At the PBEsol ΔSCF on r2SCAN geometries level, a Pt atom (bonded to 1 O at 2.03 Å and 9 Pt at 2.70 to 3.00 Å; in the electrode's outer plane) in a stack of amorphous HfO2 between Pt(111) electrodes (remark: atoms' shifts narrowly missed their lab check; one small model of the interface; the stack has a lower, rebuilt form) shows a Pt 4f BE shift vs. the electrode-interior average of 0.32 eV, an initial-state contribution to the Pt 4f core-level shift relative to the mean line inside the electrode of 0.18 eV and a final-state (screening) contribution to the Pt 4f binding-energy shift, referenced to the electrode-interior average of 0.14 eV.